Simulation summary

## GaSb/In0.75Al0.25As on GaSb(001)
HSE06+SOC results
electron barrier from GaSb into In0.75Al0.25As: -0.573 eV
hole barrier from GaSb into In0.75Al0.25As: 0.615 eV
computed energy gap of GaSb: 0.589 eV
computed energy gap of In0.75Al0.25As: 0.631 eV

## junction between MgSe and MgSTe (Te fraction 0.4375) grown on InP(001)
HSE06+SOC results
electron barrier from MgSe into MgS0.5625Te0.4375: 0.235 eV
hole barrier from MgSe into MgS0.5625Te0.4375: -1.003 eV
computed energy gap of MgSe: 3.524 eV
computed energy gap of MgS0.5625Te0.4375: 2.755 eV

## junction between β-Ga2O3 and β-(Al0.125Ga0.875)2O3 grown on β-Al0.5Ga1.5O3(−201)
a dielectric-dependent hybrid+SOC results
electron barrier from β-Ga2O3 into β-(Al0.125Ga0.875)2O3: 0.179 eV
computed energy gap of β-Ga2O3: 5.163 eV
computed energy gap of β-(Al0.125Ga0.875)2O3: 5.361 eV

## junction between ZnCdSe (Zn fraction 0.375) and CdSSe (Se fraction 0.25) grown on InP(001)
HSE06+SOC results
electron barrier from Zn0.375Cd0.625Se into CdS0.75Se0.25: -0.156 eV
hole barrier from Zn0.375Cd0.625Se into CdS0.75Se0.25: 0.386 eV
computed energy gap of Zn0.375Cd0.625Se: 1.618 eV
computed energy gap of CdS0.75Se0.25: 1.848 eV